Simulation summary

body-centered cubic molybdenum / DFT-PBE / density of states within about 0.4 eV of the Fermi energy: 0.593 states/eV per atom
BaSrF4 (P4/nmm, no. 129) / HSE06@PBE / computed E_gap: 8.75 eV
SnGeS2 (Pmc21, no. 26), freestanding sheet, 2-layer slab / HSE06@PBE (remark: doubtful) / VBM depth below vacuum: 4.70 eV
silicon-XII, neutral silicon vacancy (VSi) (site 1 of 2), 32-atom cell, μi = μi(pure element) / SCC-DFTB (tight binding) / E_form: 1.74 eV
Sn3SiGeC3 (R3m, no. 160) / DFT-PBE / volume: 17.5 Å³ per atom
HfSn4S10 (C2/m), sheet, 1 layer / PBE+D3(BJ) (remark: doubtful: the k-mesh, or the interpolation on it, may be too coarse) / electron effective mass m*: 0.76 mₑ
Si2GeSn (P3m1), (11-20) surface, 10.3 Å film, hydrogen-capped / DFT-PBE / E_vac − E_CBM: 3.52 eV
PdNiGeSi (Pmc21, no. 26), (010) surface, slab thickness = 17.7 Å / DFT-PBEsol / density of states within about 0.2 eV of the Fermi energy: 0.405 states/eV per atom
LiZn3 (P63/mmc, no. 194), (0001) surface, slab thickness = 6.6 Å / DFT-PBE / computed E_gap: 0.00 eV
HfVO4 (P-421m), (100) surface, 4.7 Å film / DFT-PBEsol / density of states within about 0.2 eV of the Fermi energy: 0.474 states/eV per atom / highest spin moment of any atom: 0.694 μB
chalcopyrite BeSiAs2 (I-42d, no. 122) / DFT-PBE / G_VRH: 57.58 GPa / polycrystalline Young's modulus (Hill): 138.1 GPa / C11: 133.6 GPa / C12: 48.08 GPa / C13: 47.79 GPa / C33: 135.4 GPa
TiNb2N3 (P21/m), Hf substituting for Ti, 1 in 4 / DFT-PBEsol / substitution energy: 0.12 eV